{"compound": "AlCr4Te8", "space_group": "F-43m", "method": "r2SCAN", "net magnetization [μ_B/atom]": 0.87}
{"compound": "CsNbN₂", "space_group": "Fd-3m, #227", "method": "r2SCAN", "net magnetization [μ_B/atom]": 0.00}
{"compound": "K₃MnCrO₈", "space_group": "R3m, #160", "method": "r2SCAN", "net magnetization [μ_B/atom]": 0.00}
{"compound": "Cu₅Ge₂Se₇", "space_group": "C2, #5", "method": "HSE06+D3", "net magnetization [μ_B/atom]": 0.00}
{"compound": "TbCuTe₂", "space_group": "P3m1, #156", "method": "rev-vdW-DF2", "remark": "4f moments left out", "net magnetization [μ_B/atom]": 0.00}
{"compound": "MoMn₈Ni₉Al₁₈", "space_group": "C2/m, #12", "method": "r2SCAN", "net magnetization [μ_B/atom]": 0.67}
{"compound": "corundum-type Rh₂O₃", "method": "r2SCAN", "net magnetization [μ_B/atom]": 0.00}
{"compound": "Lu15InO16Se8", "space_group": "Cm", "method": "r²SCANh", "net magnetization [μ_B/atom]": 0.00}
{"compound": "Mg₂Au₅Al", "space_group": "Pbam, #55", "method": "r2SCAN", "net magnetization [μ_B/atom]": 0.00}
{"compound": "LiMnI3", "space_group": "R-3", "method": "r²SCAN+U", "net magnetization [μ_B/atom]": 0.00}
{"compound": "MgTa2O6", "space_group": "Pbcn", "method": "r2SCAN", "net magnetization [μ_B/atom]": 0.00}
{"compound": "Ag2ZnSiSe4", "space_group": "I-4", "method": "r2SCAN", "net magnetization [μ_B/atom]": 0.00}
{"compound": "Ba₂Lu₂O₅", "space_group": "Pbam, #55", "method": "r2SCAN", "net magnetization [μ_B/atom]": 0.00}
{"compound": "ZrNbN₂", "space_group": "R-3m, #166", "method": "r2SCAN", "net magnetization [μ_B/atom]": 0.00}
{"compound": "Sr₂Rh₂Ga", "space_group": "C2/c, #15", "method": "r2SCAN", "net magnetization [μ_B/atom]": 0.00}
{"compound": "ThNI", "space_group": "P4/nmm, #129", "method": "r²SCAN+D4", "net magnetization [μ_B/atom]": 0.00}